Relaxed structures from a DFT study of Al on Si's site next to B on C's site in SiC (F-43m)

They can include metastable forms and reference structures, such as a clean host or a free molecule. Learned potentials proposed many of the starting structures, and made any amorphous part.

A periodic cell (AlBC127Si127), relaxed in r2SCAN:
256
Lattice="-8.7134 8.7134 8.7134 8.7134 -8.7134 8.7134 8.7134 8.7134 -8.7134" pbc="T T T"
Si 6.539 8.711 -6.538
C 7.617 5.441 -5.439
C 5.447 7.624 -5.447
Si 4.356 4.358 -4.357
Si 8.713 4.353 -4.353
Si 6.533 6.535 -4.355
Si 4.357 8.713 -4.358
C 3.268 3.27 -3.269
C 7.624 3.269 -3.265
C 11.981 3.267 -3.265
C 5.444 5.447 -3.266
C 9.803 5.446 -3.268
C 3.268 7.626 -3.267
C 7.625 7.624 -3.269
C 5.445 9.803 -3.267
Si 4.358 2.181 -2.18
Si 8.72 2.184 -2.177
Si 13.069 2.178 -2.177
Si 2.18 4.357 -2.177
Si 6.535 4.358 -2.178
Si 10.893 4.358 -2.178
Si 4.356 6.536 -2.178
Si 8.714 6.535 -2.179
Si 2.177 8.714 -2.178
Si 6.536 8.713 -2.179
Si 4.352 10.89 -2.174
C 3.27 1.091 -1.092
C 7.637 1.103 -1.088
C 11.981 1.089 -1.087
C 1.09 3.267 -1.089
C 5.447 3.27 -1.09
C 9.807 3.272 -1.088
C 3.267 5.447 -1.089
C 7.624 5.448 -1.09
C 1.09 7.625 -1.087
C 5.445 7.626 -1.09
C 3.265 9.804 -1.087
Si 4.375 0.019 0.007
Si 8.714 0.002 0
Si 13.071 -0.001 0
Si 2.181 2.177 -0.003
Si 6.543 2.188 0
Si 10.892 2.179 0
Si 0.001 4.356 0
Si 4.355 4.357 -0.002
Si 8.716 4.36 0
Si 2.178 6.536 0
Si 6.534 6.535 -0.001
Si 4.356 8.714 0.001
Si 2.175 10.89 0.003
C 3.347 -1.051 1.128
C 7.626 -1.087 1.092
C 11.981 -1.09 1.088
C 1.094 1.082 1.084
C 5.462 1.107 1.092
C 9.803 1.089 1.089
C 14.161 1.088 1.089
C -1.088 3.266 1.089
C 3.267 3.267 1.088
C 7.628 3.274 1.088
C 11.981 3.268 1.091
C 1.09 5.445 1.088
C 5.441 5.447 1.085
C 9.803 5.448 1.09
C -1.09 7.623 1.089
C 3.266 7.625 1.088
C 7.624 7.624 1.088
C 1.086 9.801 1.092
C 5.447 9.798 1.095
C 3.267 11.947 1.13
C 1.05 14.08 1.128
C -1.082 16.332 1.084
Si 4.375 -2.171 2.197
Si 8.714 -2.178 2.18
Si 13.071 -2.179 2.177
Si 2.194 0.002 2.181
Si 6.537 0.003 2.182
Si 10.89 -0.003 2.175
Si 0.003 2.174 2.175
Si 4.36 2.182 2.178
Si 8.711 2.178 2.175
Si 13.07 2.178 2.178
Si -2.178 4.356 2.178
Si 2.178 4.356 2.177
Si 6.529 4.358 2.172
Si 10.89 4.357 2.179
Si 0.003 6.537 2.175
Si 4.353 6.535 2.176
Si 8.711 6.535 2.177
Si 2.178 8.712 2.18
Si 6.535 8.71 2.181
Si -0.004 10.89 2.182
Si 4.358 10.872 2.202
Si 2.171 13.052 2.197
Si -0.003 15.233 2.181
C 3.27 -3.27 3.269
C 7.637 -3.266 3.281
C 11.981 -3.266 3.267
C 1.094 -1.094 3.26
C 5.462 -1.087 3.286
C 9.803 -1.089 3.268
C -1.088 1.088 3.266
C 3.272 1.096 3.274
C 7.626 1.09 3.269
C 11.981 1.086 3.264
C -3.268 3.268 3.268
C 1.089 3.266 3.266
C 5.444 3.27 3.267
C 9.797 3.266 3.263
C -1.086 5.446 3.264
C 3.265 5.446 3.267
C 7.61 5.447 3.254
C 1.089 7.623 3.268
C 5.439 7.623 3.264
C -1.091 9.801 3.269
C 3.266 9.79 3.281
C 1.086 11.965 3.286
Si 10.878 2.167 4.345
Si 8.69 4.355 4.337
Si -2.167 6.549 4.345
Si 6.525 6.535 4.349
Si 4.358 -4.358 4.359
Si 8.72 -4.355 4.363
Si 2.181 -2.181 4.355
Si 6.543 -2.178 4.366
Si 10.892 -2.178 4.358
Si 0.003 -0.003 4.353
Si 4.36 0 4.36
Si 8.711 -0.004 4.356
Si -2.179 2.178 4.357
Si 2.178 2.18 4.359
Si 6.53 2.177 4.355
Si 0 4.356 4.356
Si 4.355 4.357 4.357
Si 2.178 6.534 4.358
Si 0.003 8.716 4.356
Si 4.355 8.707 4.363
Si -2.177 10.897 4.355
Si 2.178 10.884 4.366
C 7.624 -5.443 5.447
C 5.447 -3.268 5.448
C 3.267 -1.09 5.446
C 1.089 1.088 5.444
C 5.444 1.089 5.449
C 9.797 1.085 5.445
C -1.09 3.268 5.446
C 3.266 3.269 5.447
C 7.616 3.263 5.441
C 11.982 3.251 5.429
C -3.251 5.445 5.429
C 1.087 5.445 5.446
C 5.443 5.445 5.445
C 9.761 5.447 5.411
C -1.085 7.63 5.445
C 7.606 7.627 5.429
C -3.263 9.81 5.441
C 5.443 9.802 5.447
C 9.807 -3.267 5.45
C 7.628 -1.091 5.452
C 3.266 7.62 5.45
C 1.09 9.799 5.452
Si 8.713 -6.531 6.531
Si 6.535 -4.356 6.536
Si 4.355 -2.18 6.535
Si 8.716 -2.178 6.539
Si 2.178 -0.001 6.534
Si 6.529 -0.007 6.536
Si 0 2.178 6.535
Si 4.355 2.178 6.536
Si 8.69 2.159 6.533
Si 10.789 4.316 6.494
Si -2.177 4.361 6.539
Si 2.177 4.358 6.536
Si 6.532 4.355 6.534
Si -0.001 6.536 6.535
Si 4.356 6.533 6.536
Si 8.694 6.542 6.517
Si -4.316 6.637 6.494
Si -2.159 8.737 6.533
Si 2.178 8.711 6.539
Si 6.531 8.713 6.531
B -5.282 5.282 7.46
C 7.617 -7.617 7.62
C 5.444 -5.444 7.626
C 3.267 -3.267 7.625
C 7.625 -3.268 7.626
C 1.09 -1.09 7.624
C 5.441 -1.094 7.625
C -1.086 1.086 7.624
C 3.265 1.089 7.624
C 7.61 1.076 7.625
C 9.761 3.233 7.625
C -3.251 3.251 7.623
C 1.087 3.268 7.624
C 5.443 3.267 7.624
C -1.091 5.448 7.626
C 3.267 5.446 7.624
C 7.622 5.443 7.622
C 1.088 7.623 7.626
C 5.446 7.624 7.624
C -3.233 7.666 7.625
Si 6.533 -6.533 8.713
Si 4.356 -4.356 8.714
Si 2.178 -2.179 8.714
Si 6.534 -2.179 8.714
Si 0.003 -0.003 8.715
Si 4.353 -0.003 8.713
Si 8.711 -0.001 8.714
Si -2.167 2.167 8.727
Si 2.178 2.179 8.712
Si 6.525 2.171 8.713
Si 8.695 4.338 8.72
Si -0.001 4.357 8.715
Si 4.356 4.358 8.712
Si -2.177 6.538 8.717
Si 2.177 6.535 8.713
Si 6.536 6.532 8.71
Si -4.316 4.316 8.816
Al -6.615 6.615 8.793
C 5.445 -3.268 9.804
C 3.266 -1.09 9.803
C 1.089 1.089 9.802
C 5.439 1.085 9.801
C -1.085 3.266 9.808
C 3.266 3.272 9.798
C 7.606 3.251 9.805
C -3.233 5.447 9.844
C 1.088 5.448 9.801
C 5.446 5.446 9.802
Si 4.356 -2.177 10.892
Si 2.178 0.002 10.891
Si 6.535 0.002 10.888
Si 0.003 2.178 10.894
Si 4.355 2.184 10.885
Si -2.159 4.355 10.915
Si 2.178 4.36 10.889
Si 6.531 4.353 10.892
C 3.265 -3.266 11.983
C 1.086 -1.087 11.979
C 5.447 -1.084 11.976
C -1.091 1.09 11.979
C 3.266 1.103 11.968
C -3.263 3.263 11.989
C 1.09 3.274 11.977
C 5.443 3.269 11.981
Si 4.352 -4.352 13.069
Si 2.175 -2.175 13.069
Si -0.004 0.003 13.068
Si 4.358 0.023 13.051
Si -2.177 2.177 13.075
Si 2.178 2.188 13.062
C 3.267 -1.048 14.125
C 1.086 1.107 14.143
Si 2.171 0.019 15.23
C 1.05 -1.051 16.258
Si -0.003 0.002 17.411

A periodic cell (AlBC127Si127, charge -1, net moment 1 μB), relaxed in r2SCAN:
256
Lattice="-8.7134 8.7134 8.7134 8.7134 -8.7134 8.7134 8.7134 8.7134 -8.7134" pbc="T T T"
Si 6.54 8.71 -6.538
C 7.611 5.444 -5.433
C 5.446 7.624 -5.446
Si 4.355 4.357 -4.355
Si 8.711 4.354 -4.355
Si 6.531 6.533 -4.353
Si 4.357 8.714 -4.358
C 3.267 3.269 -3.268
C 7.623 3.268 -3.264
C 11.981 3.267 -3.266
C 5.442 5.447 -3.264
C 9.802 5.446 -3.268
C 3.267 7.626 -3.267
C 7.624 7.624 -3.268
C 5.446 9.802 -3.268
Si 8.718 2.182 -2.177
Si 13.069 2.179 -2.178
Si 2.179 4.355 -2.177
Si 6.533 4.357 -2.177
Si 10.893 4.358 -2.18
Si 4.355 6.536 -2.177
Si 8.714 6.535 -2.18
Si 2.178 8.717 -2.178
Si 6.536 8.714 -2.179
Si 4.354 10.897 -2.176
C 3.268 1.089 -1.09
C 7.635 1.101 -1.089
C 11.981 1.089 -1.088
C 1.089 3.267 -1.089
C 5.446 3.269 -1.089
C 9.806 3.271 -1.089
C 3.267 5.446 -1.089
C 7.624 5.447 -1.089
C 1.09 7.625 -1.088
C 5.445 7.626 -1.089
C 3.266 9.805 -1.088
Si 4.367 0.007 0.011
Si 8.712 0.001 0.001
Si 13.072 -0.001 0
Si 2.18 2.172 -0.001
Si 6.541 2.184 0.001
Si 10.892 2.179 0.001
Si 0.001 4.354 0
Si 4.355 4.355 -0.001
Si 8.716 4.36 0.001
Si 2.179 6.536 -0.001
Si 6.534 6.536 -0.001
Si -0.002 8.714 0.001
Si 4.356 8.717 0
Si 2.175 10.897 0.003
Si -0.007 13.059 0.011
C 7.626 -1.087 1.092
C 3.333 -1.037 1.141
C 1.091 1.085 1.087
C 5.461 1.106 1.092
C 9.803 1.089 1.088
C 14.159 1.089 1.089
C -1.089 3.267 1.089
C 3.267 3.267 1.089
C 7.628 3.273 1.088
C 11.981 3.268 1.091
C 1.091 5.445 1.087
C 5.441 5.446 1.085
C 9.803 5.447 1.09
C -1.089 7.623 1.088
C 3.266 7.625 1.088
C 7.624 7.623 1.088
C 1.086 9.8 1.092
C 5.448 9.798 1.093
C 3.267 11.951 1.124
C 1.037 14.093 1.141
C -1.086 16.335 1.087
Si 4.367 -2.167 2.185
Si 8.712 -2.178 2.18
Si 13.072 -2.179 2.177
Si 2.196 0.001 2.18
Si 6.536 0.003 2.181
Si 10.892 -0.004 2.175
Si 0.003 2.173 2.175
Si 4.359 2.179 2.18
Si 8.712 2.179 2.177
Si 13.071 2.177 2.179
Si -2.178 4.355 2.179
Si 2.178 4.354 2.177
Si 6.53 4.358 2.174
Si 10.891 4.357 2.182
Si 0.003 6.535 2.175
Si 4.353 6.535 2.176
Si 8.712 6.536 2.179
Si 2.177 8.714 2.18
Si 6.534 8.712 2.179
Si -0.003 10.891 2.181
Si 4.355 10.879 2.193
Si -2.18 13.067 2.18
Si 2.167 13.059 2.185
Si -0.002 15.23 2.18
C 3.268 -3.269 3.268
C 7.635 -3.267 3.279
C 11.981 -3.266 3.267
C 1.091 -1.092 3.264
C 5.461 -1.087 3.285
C 9.803 -1.09 3.267
C -1.089 1.088 3.267
C 3.269 1.101 3.28
C 7.626 1.091 3.269
C 11.98 1.081 3.26
C -3.268 3.267 3.267
C 1.089 3.267 3.267
C 5.445 3.27 3.268
C 9.798 3.265 3.263
C -1.082 5.446 3.26
C 3.266 5.445 3.267
C 7.612 5.446 3.256
C 1.09 7.623 3.267
C 5.44 7.623 3.264
C -1.091 9.8 3.269
C 3.267 9.791 3.279
C 1.086 11.966 3.284
Si 10.888 2.168 4.347
Si 8.699 4.358 4.345
Si -2.169 6.538 4.347
Si 8.718 -4.355 4.361
Si 2.18 -2.18 4.351
Si 6.541 -2.177 4.363
Si 10.892 -2.178 4.358
Si 0.003 -0.004 4.352
Si 4.359 0.001 4.358
Si 8.712 -0.002 4.357
Si -2.179 2.178 4.357
Si 2.179 2.181 4.36
Si 6.533 2.178 4.357
Si -4.359 4.359 4.363
Si -0.001 4.355 4.356
Si 4.356 4.357 4.358
Si 2.177 6.534 4.358
Si 6.528 6.536 4.351
Si 0.001 8.714 4.357
Si 4.355 8.708 4.361
Si -2.179 10.894 4.357
Si 2.177 10.885 4.363
C 7.623 -5.443 5.447
C 5.446 -3.268 5.447
C 3.267 -1.09 5.445
C 1.089 1.089 5.445
C 5.445 1.09 5.449
C 9.798 1.085 5.444
C 11.976 3.244 5.423
C -1.089 3.267 5.446
C 3.266 3.271 5.45
C 7.618 3.264 5.443
C 1.087 5.446 5.447
C 5.444 5.445 5.446
C 9.767 5.445 5.416
C -3.245 5.451 5.423
C -1.085 7.628 5.444
C 7.607 7.627 5.431
C -3.265 9.808 5.443
C 5.442 9.803 5.447
C 9.806 -3.267 5.45
C 7.628 -1.091 5.452
C 3.267 7.62 5.45
C 1.09 9.799 5.452
Si 8.711 -6.534 6.532
Si 6.533 -4.356 6.535
Si 4.355 -2.18 6.534
Si 8.716 -2.178 6.538
Si 2.178 -0.001 6.533
Si 6.53 -0.005 6.537
Si -0.001 2.177 6.534
Si 4.356 2.179 6.536
Si 8.699 2.166 6.536
Si 10.833 4.328 6.507
Si -2.185 4.359 6.537
Si 2.177 4.358 6.537
Si 6.537 4.357 6.536
Si -0.004 6.535 6.536
Si 4.358 6.534 6.537
Si 8.706 6.546 6.525
Si -4.328 6.594 6.507
Si -2.167 8.728 6.536
Si 2.177 8.711 6.538
Si 6.533 8.715 6.532
Si -4.358 10.889 6.536
B -5.356 5.355 7.533
C 7.611 -7.612 7.622
C 5.442 -5.442 7.625
C 3.267 -3.267 7.625
C 7.624 -3.268 7.626
C 1.091 -1.092 7.624
C 5.441 -1.093 7.625
C -1.082 1.081 7.625
C 3.266 1.089 7.624
C 7.612 1.078 7.625
C -3.245 3.244 7.629
C 9.767 3.238 7.624
C 1.087 3.268 7.624
C 5.444 3.267 7.624
C -1.092 5.447 7.626
C 3.267 5.446 7.625
C 7.624 5.444 7.623
C 1.088 7.623 7.626
C 5.446 7.624 7.624
C -3.238 7.659 7.624
Si 6.531 -6.532 8.712
Si 4.355 -4.355 8.715
Si 2.179 -2.179 8.714
Si 6.534 -2.179 8.714
Si 0.003 -0.004 8.713
Si 4.353 -0.003 8.714
Si -2.169 2.168 8.717
Si 2.177 2.179 8.713
Si 6.528 2.172 8.715
Si -0.004 4.357 8.714
Si 4.358 4.358 8.712
Si -2.184 6.537 8.716
Si 2.177 6.534 8.713
Si 6.541 6.533 8.712
Si -4.329 4.328 8.772
Al -6.579 6.579 8.757
C 5.445 -3.268 9.804
C 3.266 -1.091 9.804
C 1.09 1.089 9.802
C 5.44 1.085 9.801
C -1.085 3.265 9.807
C 3.267 3.271 9.799
C 7.607 3.252 9.805
C -3.238 5.445 9.838
C 1.088 5.447 9.801
C 5.446 5.446 9.802
C 3.267 7.622 9.8
Si 4.356 -2.178 10.895
Si 2.177 0.001 10.893
Si 6.534 0 10.89
Si 0.001 2.179 10.892
Si 4.355 2.182 10.887
Si -2.167 4.358 10.906
Si 2.177 4.36 10.889
C 3.266 -3.266 11.983
C 1.086 -1.087 11.979
C 5.448 -1.085 11.977
C -1.091 1.091 11.979
C 3.267 1.101 11.97
C -3.265 3.264 11.987
C 1.09 3.273 11.977
C 5.442 3.268 11.982
Si 2.175 -2.176 13.076
Si -0.003 0.003 13.069
Si 4.355 0.014 13.058
Si -2.179 2.178 13.072
Si 2.177 2.184 13.064
Si -4.358 4.357 13.067
C 3.267 -1.054 14.13
C 1.086 1.106 14.144
Si 2.167 0.007 15.238
C 1.037 -1.037 16.272
Si -0.002 0.001 17.409

A periodic cell (AlBC127Si127, charge -2), relaxed in r2SCAN:
256
Lattice="-8.7134 8.7134 8.7134 8.7134 -8.7134 8.7134 8.7134 8.7134 -8.7134" pbc="T T T"
C 7.623 7.627 -7.624
Si 8.712 6.546 -6.535
Si 6.533 8.72 -6.519
C 7.623 5.447 -5.446
C 11.98 5.445 -5.446
C 7.57 9.731 -5.374
C 5.421 11.982 -5.42
Si 8.711 4.36 -4.358
Si 13.067 4.358 -4.356
Si 6.531 6.537 -4.353
Si 4.356 8.712 -4.354
Si 8.694 8.709 -4.352
Si 6.533 10.876 -4.363
Si 4.353 13.065 -4.353
C 7.623 3.268 -3.267
C 5.444 5.442 -3.266
C 9.801 5.445 -3.267
C 5.43 9.801 -3.252
C 3.257 11.982 -3.258
C 7.623 7.604 -3.247
Si 8.713 2.179 -2.177
Si 2.181 4.352 -2.181
Si 6.532 4.355 -2.175
Si 10.891 4.358 -2.18
Si 4.354 6.533 -2.176
Si 8.71 6.529 -2.172
Si 2.176 8.713 -2.176
Si 6.531 8.71 -2.179
Si 4.351 10.89 -2.175
Si 2.175 13.069 -2.176
C 7.623 1.093 -1.085
C 1.113 3.269 -1.113
C 5.444 3.267 -1.088
C 9.802 3.267 -1.088
C 14.123 3.264 -1.124
C 3.269 5.448 -1.091
C 7.623 5.439 -1.082
C 11.975 5.449 -1.091
C 1.091 7.629 -1.092
C 5.444 7.623 -1.085
C 9.801 7.624 -1.088
C 3.262 9.804 -1.084
C 1.084 11.981 -1.085
C 3.268 14.156 -1.089
Si 0.014 0.007 -0.001
Si 8.713 0.003 0.003
Si 13.066 -0.004 0.005
Si 2.17 2.163 -0.001
Si 6.53 2.179 0.002
Si 10.897 2.179 0.001
Si 15.237 2.175 -0.009
Si 4.346 4.353 0.004
Si 8.713 4.354 0.003
Si 2.181 6.538 0.005
Si 6.532 6.533 0.002
Si -0.002 8.707 0.001
Si 4.357 8.716 0.002
Si 2.174 10.891 0.003
Si -0.002 13.074 0.002
C 1.16 1.017 1.037
C 7.623 -1.089 1.09
C 5.444 1.089 1.089
C 9.802 1.091 1.091
C 14.134 1.064 1.088
C 3.264 3.267 1.09
C 7.623 3.267 1.091
C 11.982 3.268 1.089
C 5.444 5.445 1.09
C 9.802 5.445 1.09
C 1.113 5.47 1.088
C -1.091 7.622 1.089
C 3.275 7.633 1.089
C 7.623 7.625 1.089
C 1.086 9.802 1.091
C 5.448 9.806 1.089
C -1.09 11.981 1.091
C 3.266 11.981 1.09
C 1.088 14.16 1.089
Si 8.711 -2.179 2.18
Si 13.064 -2.181 2.181
Si 2.182 -0.005 2.161
Si 6.531 0.001 2.178
Si 10.894 0 2.179
Al 0.017 2.161 2.197
Si 4.345 2.179 2.178
Si 8.713 2.18 2.178
Si 13.083 2.178 2.179
Si 2.17 4.358 2.194
Si 6.53 4.355 2.178
Si 10.897 4.356 2.178
Si -0.001 6.521 2.179
Si 4.358 6.539 2.181
Si 8.713 6.534 2.178
Si -2.179 8.707 2.178
Si 2.177 8.71 2.179
Si 6.536 8.716 2.18
Si -0.003 10.891 2.178
Si 4.356 10.893 2.18
Si -2.178 13.074 2.178
Si 2.176 13.073 2.178
C 7.623 -3.268 3.269
C 1.09 -1.091 3.27
C 5.446 -1.09 3.267
C 9.801 -1.088 3.266
C 14.144 -1.105 3.27
C 3.268 1.087 3.27
C 7.623 1.094 3.264
C 11.977 1.087 3.27
C 1.16 3.32 3.34
C 5.444 3.268 3.268
C 9.802 3.267 3.266
C 7.623 5.443 3.264
C 11.975 5.449 3.271
C -1.092 5.47 3.293
C 3.282 5.46 3.27
C -3.272 7.629 3.271
C 1.09 7.627 3.27
C 5.45 7.628 3.266
C 9.8 7.625 3.267
C -1.09 9.802 3.266
C 3.266 9.803 3.266
C -3.266 11.981 3.264
C 1.084 11.981 3.264
Si 8.711 -4.357 4.364
Si 2.174 -2.174 4.354
Si 6.533 -2.176 4.358
Si 10.89 -2.18 4.357
Si 4.351 0.003 4.354
Si 8.711 0.005 4.352
Si 2.182 2.196 4.362
Si 6.531 2.179 4.356
Si 10.894 2.178 4.357
Si 0.014 4.358 4.35
Si 4.354 4.359 4.36
Si 8.713 4.354 4.354
Si -2.175 6.538 4.361
Si 2.179 6.535 4.359
Si 6.535 6.533 4.355
Si 10.891 6.534 4.356
Si -4.357 8.713 4.356
Si -0.001 8.71 4.357
Si 4.357 8.714 4.357
Si -2.177 10.891 4.354
Si 2.172 10.893 4.352
C 7.623 -5.446 5.449
C 5.442 -3.265 5.442
C 9.804 -3.265 5.442
C 3.266 -1.088 5.446
C 7.624 -1.076 5.433
C 11.977 -1.091 5.448
C 1.09 1.087 5.448
C 5.446 1.09 5.447
C 9.801 1.091 5.446
C -1.09 3.267 5.444
C 7.623 3.267 5.446
C -3.271 5.448 5.449
C 5.448 5.447 5.448
C 9.8 5.441 5.442
C 3.268 7.627 5.448
C 7.622 7.615 5.437
C -3.264 9.804 5.442
C 1.086 9.803 5.446
C 5.442 9.8 5.442
C -5.438 11.982 5.437
C 3.253 11.98 5.433
C 3.287 3.267 5.467
C 1.09 5.46 5.462
C -1.091 7.633 5.455
Si 8.713 -6.535 6.549
Si 6.532 -4.355 6.546
Si 4.354 -2.177 6.534
Si 8.708 -2.169 6.526
Si 2.174 0.003 6.531
Si 6.533 -0.001 6.533
Si -0.002 2.179 6.525
Si 4.362 2.181 6.542
Si 8.711 2.177 6.536
Si -2.176 4.353 6.527
Si 2.18 4.359 6.534
Si 6.535 4.359 6.538
Si -4.356 6.533 6.534
Si 0.001 6.539 6.538
Si 4.357 6.537 6.537
Si 8.714 6.533 6.531
Si -6.534 8.712 6.536
Si -2.178 8.716 6.537
Si 2.177 8.714 6.537
Si 6.539 8.71 6.533
Si -4.356 10.89 6.531
Si 4.346 10.896 6.526
C 7.627 -3.232 7.59
C 5.442 -1.085 7.622
C -1.091 1.089 7.624
C 3.267 1.09 7.626
C 7.623 1.088 7.625
C -3.268 3.267 7.624
C 1.088 3.268 7.624
C 5.452 3.267 7.632
C -1.09 5.446 7.624
C 3.268 5.447 7.628
C 7.623 5.446 7.625
C -3.265 7.623 7.624
C 1.086 7.628 7.63
C 5.443 7.622 7.623
C 9.803 7.609 7.61
C -5.432 9.801 7.61
C 3.262 9.8 7.622
C 7.622 9.777 7.601
Si 4.366 -4.355 8.712
Si 8.716 -4.347 8.704
Si 2.178 -2.176 8.713
Si 6.532 -2.188 8.712
Si -0.002 0.001 8.711
Si 4.353 -0.001 8.713
Si -2.178 2.179 8.71
Si 2.176 2.179 8.711
Si 6.537 2.177 8.717
Si -4.355 4.355 8.712
Si -0.002 4.355 8.71
Si 4.358 4.359 8.715
Si -6.533 6.537 8.711
Si -2.178 6.533 8.712
Si 2.175 6.533 8.715
Si 6.537 6.544 8.717
Si -4.359 8.71 8.711
B 7.578 -5.401 9.758
C 5.41 -3.232 9.807
C 3.253 -1.076 9.804
C 1.084 1.094 9.803
C 5.445 1.088 9.803
C -1.089 3.267 9.803
C 3.266 3.267 9.803
C -3.262 5.439 9.803
C 1.084 5.443 9.803
C 5.445 5.446 9.803
C -5.427 7.604 9.803
C 3.257 7.615 9.802
Si 6.524 -4.347 10.896
Si 4.346 -2.169 10.888
Si 2.172 0.005 10.891
Si -0.002 2.18 10.893
Si 4.356 2.177 10.891
Si -2.177 4.354 10.893
Si 2.174 4.354 10.893
Si -4.352 6.529 10.89
C -1.09 1.091 11.982
C 3.266 1.091 11.981
C -3.268 3.267 11.982
C 1.086 3.267 11.982
C 3.262 5.441 11.98
Si -0.001 0 13.074
Si -2.179 2.179 13.077
Si 2.177 2.178 13.073
Si 4.357 4.355 13.068
C 3.268 -1.091 14.157
C 1.09 1.087 14.157
